CoCu₃ [Fm-3m] was studied in EAM (force field), where its volume equals 12.2 Å3/atom.